Calculated properties

Within SG4, a V_{Ge}^0 center in GaMg2Ge (P21/m) (32-atom cell) is found to have an electronic density of states near the Fermi level (within about 0.4 eV) of 0.276 states/eV per atom.
Within vdW-DF, Cu2CaO3 (Pmmn) (remark: doubtful: the average over energy may be far from the value at the Fermi level itself, and can even change the other way) is found to have an electronic density of states near the Fermi level (within about 0.4 eV) of 0.282 states/eV per atom.
Within AM05, GaPtSr (P-6m2) is found to have an electronic density of states near the Fermi level (within about 0.4 eV) of 0.625 states/eV per atom.
Within DFT-PBEsol, a H_{i}^0 center in Bi2AlGa (R3m) (28-atom cell) is found to have an electronic density of states near the Fermi level (within about 0.4 eV) of 0.126 states/eV per atom.
A V_{Sc}^0 center in Sc2La2Ge2N (I4/mmm) (35-atom cell) was studied in DFT (r2SCAN), where its electronic density of states near the Fermi level (within about 0.4 eV) equals 0.475 states/eV per atom.
A neutral Sc-on-Ti antisite (site 1 of 2) in ScTi3 (Pmmn) (32-atom cell) was studied in DFT-PBEsol, where its electronic density of states near the Fermi level (within about 0.4 eV) equals 1.259 states/eV per atom.
Within rVV10, a Mo_{S}^0 center (site 2 of 3) in VMo3S6Se2 (P-6m2) (36-atom cell) (remark: doubtful: the moment doesn't fit the electron count, so bands are partly filled on this k-mesh) is found to have an electronic density of states near the Fermi level (within about 0.4 eV) of 0.288 states/eV per atom, a spin polarization near EF of 21.63 %, a total spin moment ms of the cell of 4.771 μB and a largest local magnetic moment (spin contribution) of 1.640 μB.
ZnZr6Sb2 (P-62m) was studied in rSCAN, where its electronic density of states near the Fermi level (within about 0.4 eV) equals 0.667 states/eV per atom.